Within HSE06-D3//r2SCAN+rVV10, Sn(NMe2)4 adsorbed on bare wurtzite ZnO(10-10) (coverage 0.75 per nm², intact) (remark: not checked against measurements) is found to have an adsorption energy, defined as E(adsorbate/surface) − E(surface) − E(free adsorbate) of -3.51 eV.
Within rev-vdW-DF2, CO₂ adsorbed on O-precovered Ir(211) with 9.1 O atoms per nm² (1.09 nm² cell) (remark: the layer has a lower arrangement that the search missed; the search may have missed a lower arrangement of the layer) is found to have a d_O–C of the adsorbed species of 1.17 angstrom.
Within r2SCAN+rVV10 with HSE06 band edges, a Mn interstitial (Mnᵢ) in galena (PbS) (in the growth that favours it most, with chemical potentials relative to the elements of -0.99 eV for Mn) (remark: a lower state may be missing; not checked against measurements) is found to have a formation energy at the VBM for charge state +2 of 0.26 eV and a formation energy with the Fermi level at midgap of 1.06 eV.
Within RPBE, a Σ7 (321)[1̄11] symmetric tilt boundary in fcc Au doped substitutionally with Pb (one Pb atom per 0.32 nm² of boundary, pulled along its normal at 0 K with the lateral lattice held, 44-site bicrystal 5.1 Å across at its narrowest with boundaries 12 Å apart) (remark: not checked against measurements; a rearranged structure's, as its atoms slid first; usually a few % past an instability) is found to have an ideal tensile strength (ITS, max. normal stress) of 5.1 GPa.
Within G0W0@ωB97X-D3(BJ)//ωB97X-D3(BJ), gaseous SnCl3(NHtBu) (name: (tert-butylamido)trichlorotin) (remark: not checked against measurements) is found to have an ionization energy of occupied level 2, counted from the highest, degenerate levels grouped of 11.7 eV, an ionization energy of occupied level 3, counted from the highest, degenerate levels grouped of 11.9 eV, an ionization energy of occupied level 4, counted from the highest, degenerate levels grouped of 12.3 eV, an ionization energy of occupied level 5, counted from the highest, degenerate levels grouped of 12.6 eV, an ionization energy of occupied level 6, counted from the highest, degenerate levels grouped of 13.2 eV and an ionization energy of occupied level 7, counted from the highest, degenerate levels grouped of 13.7 eV.
Within HSE06 on r2SCAN geometries, an O atom (bonded to 3 In and 1 Ga; 3.24 Å from the defect) at interstitial H (charge +1; as a hydroxyl; nearest metals Ga at 2.3 Å, In at 2.7 Å, In at 2.7 Å, In at 2.9 Å and In at 2.9 Å) in amorphous oxide with a metal composition of In:Ga:Zn = 3:1:2 (remark: such values missed their lab check; a learned potential made the glass; includes a lasting rearrangement of the glass) is found to have a C_Q (e²qQ/h) of ¹⁷O of 2.63 MHz.
An O atom (bonded to 2 In and 1 Ga; 3.46 Å from the defect) at interstitial H (charge -1; as a hydroxyl; nearest metals Ga at 2.3 Å, In at 2.3 Å, In at 2.6 Å, In at 2.9 Å and Ga at 2.9 Å) in amorphous oxide with a metal composition of In:Ga:Zn = 3:2:1 was studied in r²SCAN (remark: not checked against measurements; a learned potential made the glass; it may ionize in a larger cell; metals trap two of the electrons, and in HSE06 such forms are almost never as stable as charge +1; without the cell's charged background, about 0.2 eV higher per unit of positive charge; with the core hole its sign may differ), where its O 1s BE shift (initial state only) vs. mean O BE of the defect-free film equals -0.13 eV and its change in the atom's initial-state O 1s binding energy on introducing the defect equals -0.03 eV.
Within a collision-limit estimate on ωB97M(2)//PBE0-D3(BJ), the gas-phase reaction [B(SiH3)3]2 → 2 B(SiH3)3 (remark: not checked against measurements) is found to have an upper-limit estimate of log10(k_∞ / s⁻¹) at T = 200 °C of -4.4, an upper-limit estimate of log10(k_∞ / s⁻¹) at T = 300 °C of -0.1 and an upper-limit estimate of log10(k_∞ / s⁻¹) at T = 400 °C of 2.8.